BaSrB2S5 (P1) by HSE06 hybrid DFT (remark: doubtful: it includes the strain energy of another functional's geometry) → enthalpy of mixing ΔH_mix from the P1 end members Sr2B2S5 and Ba2B2S5 17.81 meV per atom